transition-state theory on ωB97M-V//r²SCAN+rVV10 predicts that the reaction O-CrO2Cl* + H2O → O-CrO2(OH)* + HCl (co-reactant's ligand exchange; following O-H* + CrO2Cl2 → O-CrO2Cl* + HCl; the grafted Cr is bonded to one O of the surface) on hydroxylated α-cristobalite SiO2(101) with 4.9 single silanols per nm² (1.63 nm² simulation cell) (remark: r2SCAN+rVV10 missed its lab check on barriers; the products lie above the transition state) has a log10 of the gas-surface reaction rate in s⁻¹ per free site at a reactant gas pressure of 1 Torr and 100 °C of -0.4, a log10 of the gas-surface reaction rate in s⁻¹ per free site at a reactant gas pressure of 1 Torr and 200 °C of 0.2, a log10 of the gas-surface reaction rate in s⁻¹ per free site at a reactant gas pressure of 1 Torr and 300 °C of 0.7, a log10 of the gas-surface reaction rate in s⁻¹ per free site at a reactant gas pressure of 1 Torr and 400 °C of 1.0, a log10 of the rate constant in s⁻¹ from the adsorbed state at 100 °C of 3.1 and a log10 of the rate constant in s⁻¹ from the adsorbed state at 200 °C of 5.2.